formula & symmetry & system & theory & remark & result \\
\hline
Ge$_5$Si$_2$ & P$\bar{1}$ & - & PBEsol & - & a-axis lattice constant 3.971 angstrom; unit-cell parameter b 6.869 angstrom; c 11.89 angstrom \\
intermetallic PtCu$_2$ & I4/mmm & - & r²SCAN & - & average volume per atom 12.8 Å^3/atom \\
NiSi & Pmmn & (010) surface, 6.5 Å film & SevenNet-l3i5 (machine-learned potential) & doubtful & E$_{surf}$ 1.62 J/m^2 \\
intermetallic RhCo$_2$(001) & Immm & slab thickness = 15.4 Å & PBEsol & - & E$_{surf}$ 2.66 J/m^2 \\
NiAgAl2 & R3m & - & MACE-MPA-0 (machine-learned potential) & - & average volume per atom 15.0 Å^3/atom \\
ordered Sn$_{0.5}$Ge$_{0.5}$Bi$_2$Te$_4$ & C2/m & - & rev-vdW-DF2 & - & average volume per atom 33.3 Å^3/atom \\
ordered Hf$_2$ZrAl$_{0.25}$Ga$_{0.75}$ & Fmm2 & - & LDA & - & computed E$_g$ 0.00 eV \\
ordered Hf$_{0.5}$Zr$_{0.5}$C(11$\bar{2}$0) & R$\bar{3}$m & slab thickness = 5.0 Å & PET-OMat-S (machine-learned potential) & - & E$_{surf}$ 3.33 J/m^2 \\
InGa$_2$Al$_3$N$_6$ (indium gallium aluminum nitride) & P3m1 & - & HSE06@PBE & - & computed largest energy gap near the Fermi level 2.234 eV; computed electronic gap between occupied and empty levels 2.234 eV \\
Al5GaN6 & P31m & - & PBEsol & - & average volume per atom 10.6 Å^3/atom \\
SnPtS2Se2 & Pm & sheet, 2 layers & PBE+D3(BJ) & - & hole conductivity effective mass (directional harmonic mean) 0.456 m0 \\
intermetallic SrPdCdGa$_2$(100) & P4/nmm & slab thickness = 4.4 Å & PBEsol & - & computed E$_g$ 0.00 eV \\
ordered Cd$_{0.5}$Hg$_{0.5}$Se(11$\bar{2}$0) & P3m1 & slab thickness = 4.4 Å & PBE & - & IP 5.71 eV \\
TiPdSi$_2$ (titanium palladium silicide) & P2$_1$/m & (010)-oriented surface, slab thickness = 5.3 Å & PBE & - & DOS near E$_F$ (about ±0.2 eV) 0.693 states/eV per atom \\
BaPtSb (barium platinum antimonide) & P$\bar{6}$m2 & (11$\bar{2}$0)-oriented surface, slab thickness = 11.3 Å & PBE & doubtful: it includes the strain energy of another functional's geometry & E$_{surf}$ 0.63 J/m^2 \\
ordered Sc$_{0.4}$In$_{0.2}$Al$_{0.4}$N(110) & C2/m & slab thickness = 8.8 Å & PBE & - & IP 3.45 eV \\